Calculated properties

Crystal, Space group, Theory, Result
Fr6NiO8Si2, P-1, r2SCAN+U shifted to the HSE06 gap, refractive index at 589 nm (at 42° from c) 1.79; refractive index at 589 nm (at 27° from a) 1.80; refractive index at 589 nm (at 48° from c) 1.83
C2Hf4Si, Cmcm, r²SCAN, volume 15.4 Å³/atom
Ba2Sb2Zn, Ibam, r2SCAN+rVV10, elastic constant (C11) 71.2 GPa; elastic constant (C12) 19.4 GPa; elastic constant (C13) 18.4 GPa; elastic constant (C22) 77.9 GPa; elastic constant (C23) 13.4 GPa; elastic constant (C33) 77.3 GPa
CdF6MgSn, P312, r2SCAN shifted to the HSE06 gap, refractive index at long wavelengths 1.64; electronic permittivity 2.69; refractive index at 589 nm 1.67; birefringence at long wavelengths 0.010; birefringence at 589 nm 0.009; Abbe number 27
At2Sn2Te, R-3m, r2SCAN+rVV10, mean Bader charge (Sn) 0.76 e; mean Bader charge (Te) -0.74 e; mean Bader charge (At) -0.39 e
Nb2Ru9V, P4/mmm, r²SCAN, absorption of a small sphere in water (400 to 700 nm) 7.4 μm²/μm³; absorption of a small sphere in water (700 to 1350 nm) 2.9 μm²/μm³
Au6Mg3Sr2, R-3c, r²SCAN, mean Bader charge (Sr) 1.46 e; mean Bader charge (Mg) 1.52 e; mean Bader charge (Au) -1.24 e
C16H18NPS2, P-1, r2SCAN+rVV10, electron density of states mass 8.1 m_e; effective density of conduction states at 300 K 5.8e+20 per cm³; distance to the next conduction band 0.00 eV; hole mass 9.9 m_e; hole density of states mass 7.6 m_e; effective density of valence states at 300 K 5.2e+20 per cm³
Ca3Ga3Ge2Rh, P-62m, r²SCAN, "electrons per atom (filled shells, Ge 4s) 1.5; band centre from the Fermi level (filled shells, Ge 4s) -8.16 eV; electrons per atom (filled shells, Ge 4p) 3.5; band centre from the Fermi level (filled shells, Ge 4p) -2.02 eV"
CsRbCd2Sb2, P-3m1, r2SCAN+rVV10, hole mass (in the ab plane) 0.22 m_e; hole mass (along c) 4.0 m_e
CaCrOsP2, I-4m2, r²SCAN, site moments (Cr) 2.47 μB; site moments (P) -0.06 μB
Au4Si2Sr, Cmmm, r²SCAN, shear modulus 31.1 GPa; Young's modulus 84.1 GPa; Poisson ratio 0.35; density 11.4 g/cm³; hydrostatic bulk modulus 94.1 GPa; universal anisotropy index 1.3